{"compound": "IrY4Se3", "space_group": "Cmmm, #65", "method": "r2SCAN+rVV10", "shear modulus μ [GPa]": 42, "Young's modulus E [GPa]": 105}
{"compound": "CrAl6Lu17O36", "space_group": "P1, #1", "method": "r²SCAN", "shear modulus μ [GPa]": 80, "Young's modulus E [GPa]": 209}
{"compound": "CoZrHfAs", "space_group": "P21/m, #11", "method": "r²SCAN", "shear modulus μ [GPa]": 85, "Young's modulus E [GPa]": 213}
{"compound": "Pd7ZrAs2", "space_group": "I4/mmm, #139", "method": "r²SCAN", "shear modulus μ [GPa]": 44, "Young's modulus E [GPa]": 120}
{"compound": "Ba4IrO6", "space_group": "R-3c", "method": "r²SCAN", "shear modulus μ [GPa]": 38, "Young's modulus E [GPa]": 99}
{"compound": "SnTb2S5", "space_group": "Pbam, #55", "method": "r2SCAN+rVV10", "shear modulus μ [GPa]": 51, "Young's modulus E [GPa]": 128}
{"compound": "Rh2YCa", "space_group": "P4/mmm, #123", "method": "r2SCAN+rVV10", "shear modulus μ [GPa]": 38, "Young's modulus E [GPa]": 101}
{"compound": "Ga2Ti6O", "space_group": "Fm-3m, #225", "method": "r²SCAN", "shear modulus μ [GPa]": 60, "Young's modulus E [GPa]": 159}
{"compound": "MnNi6O8", "space_group": "Cmmm, #65", "method": "r2SCAN+U", "shear modulus μ [GPa]": 93, "Young's modulus E [GPa]": 237}
{"compound": "Mg2FeIr5B2", "space_group": "P4/mbm", "method": "r²SCAN", "shear modulus μ [GPa]": 121, "Young's modulus E [GPa]": 311}
{"compound": "Ga4Co", "space_group": "Im-3m, #229", "method": "r²SCAN", "shear modulus μ [GPa]": 50, "Young's modulus E [GPa]": 128}
{"compound": "Ga9Ni2Sc3", "space_group": "Immm, #71", "method": "r2SCAN+rVV10", "shear modulus μ [GPa]": 61, "Young's modulus E [GPa]": 152}
{"compound": "sodium gallate", "space_group": "R-3m, #166", "method": "r2SCAN+rVV10", "shear modulus μ [GPa]": 88, "Young's modulus E [GPa]": 218}
{"compound": "Cu16In7SbO32", "space_group": "C2", "method": "r2SCAN+U", "shear modulus μ [GPa]": 67, "Young's modulus E [GPa]": 176}
{"compound": "In2Au5Pd5", "space_group": "C2/m, #12", "method": "r²SCAN", "shear modulus μ [GPa]": 36, "Young's modulus E [GPa]": 99}
{"compound": "Ga5As3Te3", "space_group": "Pmm2, #25", "method": "r2SCAN+rVV10", "shear modulus μ [GPa]": 33, "Young's modulus E [GPa]": 81}